Computed values

AuPt2 in I4/mmm, #139; rSCAN; computed VBM–CBM gap: 0.00 eV
Ca2Y2AgAuSe2Te4 in Amm2, on the lattice of Sr2Y2AgAuSe2Te4; DD-r2SCANH+SOC; computed VBM–CBM gap: 1.70 eV
GaZn3O4 in I-42m, #121; optB88-vdW; computed VBM–CBM gap: 0.00 eV
bismuth oxytelluride in I4/mmm, #139, ε_biax = +0.8% in the (110) plane; r2SCAN+D4 (remark: doubtful: the gap is so narrow that the bands may be crossed or inverted); computed VBM–CBM gap: 0.05 eV
InLa3Ag2 in P4/mmm, #123; HSE06; computed VBM–CBM gap: 0.00 eV
CaRhGeSi2 in I4mm; HSEsol; computed VBM–CBM gap: 0.00 eV
MgZn2S3 in P3m1, at 1 GPa; LDA; computed VBM–CBM gap: 2.51 eV
Au2ZrHf in Pmmm, #47; HSE06; computed VBM–CBM gap: 0.00 eV